r²SCAN gives orthorhombic perovskite SrRuO3 a ρ_calc of 6.48 g/cm3, an energy relative to the most stable decomposition products of -19 meV atom⁻¹, a cohesive energy of the solid of 5.37 eV per atom and an electronic density of states at the Fermi level N(EF) of 0.24 per eV per atom. In the lab, SrRuO3 (Pnma) shows a density of 6.484 g/cm³ (orthorhombic).
r²SCAN predicts that Li3 N12 Ti8 (space group Cmmm) has a ρ_calc of 4.27 g/cm3, an energy relative to the most stable decomposition products of 102 meV atom⁻¹, a cohesive energy of the solid of 5.86 eV per atom and an electronic density of states at the Fermi level N(EF) of 0.20 per eV per atom.
r2SCAN+U predicts that Ba2 Ni1 O6 Pt1 (space group P-3m1) has a ρ_calc of 7.25 g/cm3 and an energy relative to the most stable decomposition products of 14 meV atom⁻¹.
r²SCAN gives CaYHf8C3N7 (space group P2/m) a ρ_calc of 11.37 g/cm3, an energy relative to the most stable decomposition products of 6 meV atom⁻¹, a cohesive energy of the solid of 7.41 eV per atom and an electronic density of states at the Fermi level N(EF) of 0.18 per eV per atom.
r²SCAN gives As2 Sc3 Se1 (space group Immm) a ρ_calc of 4.92 g/cm3, an energy relative to the most stable decomposition products of -3 meV atom⁻¹, a cohesive energy of the solid of 5.12 eV per atom and an electronic density of states at the Fermi level N(EF) of 0.30 per eV per atom.
r²SCAN gives Ca1 N1 O4 Si1 Ta1 (space group C2/c) a ρ_calc of 5.49 g/cm3, an energy relative to the most stable decomposition products of 123 meV atom⁻¹ and a cohesive energy of the solid of 6.60 eV per atom.
r²SCAN gives Ba2 Nb1 O6 Tl1 (space group Fm-3m) a ρ_calc of 7.40 g/cm3, an energy relative to the most stable decomposition products of -25 meV atom⁻¹ and a cohesive energy of the solid of 5.56 eV per atom.
r²SCAN gives Ni4 Ta1 Zn1 (space group F-43m) a ρ_calc of 11.10 g/cm3, an energy relative to the most stable decomposition products of 101 meV atom⁻¹, a cohesive energy of the solid of 4.89 eV per atom and an electronic density of states at the Fermi level N(EF) of 0.77 per eV per atom.